First-principles data

- film of AlB2-type YbSi$_2$(11$\bar{2}$0) on InSe(0001) (P6$_3$/mmc): r2SCAN+rVV10 shortest distance across the interface 3.07 Å, dipole-induced potential shift at the interface -0.293 eV
- film of fcc Au(110) on rhombohedral Al$_2$O$_3$(0001), coincidence cell 3: r2SCAN+rVV10 shortest distance across the interface 2.36 Å, dipole-induced potential shift at the interface 0.241 eV
- Fm-3m NbN(100) on F-43m ZnSe(110): r2SCAN+rVV10 shortest distance across the interface 2.70 Å, dipole-induced potential shift at the interface -1.47 eV
- film of hexagonal LaCu$_2$(10$\bar{1}$0) on trirutile ZnSb$_2$O$_6$(101): r2SCAN+rVV10 shortest distance across the interface 1.98 Å, dipole-induced potential shift at the interface -2.57 eV
- Pm-3m FeNi3(111) on R-3c Cr2O3(0001): r2SCAN+rVV10 shortest distance across the interface 2.19 Å, dipole-induced potential shift at the interface 1.62 eV
- film of hexagonal Co(10$\bar{1}$0) on aragonite-type NdBO$_3$(100): r2SCAN+rVV10 shortest distance across the interface 2.00 Å, dipole-induced potential shift at the interface 1.31 eV
- film of cubic ZrRu(110) on cubic ZnS(110): r2SCAN+rVV10 shortest distance across the interface 2.43 Å, dipole-induced potential shift at the interface 0.326 eV
- film of cubic ScSe(100) on cubic LiCl(100), coincidence cell 2: r2SCAN+rVV10 shortest distance across the interface 2.60 Å, dipole-induced potential shift at the interface 0.865 eV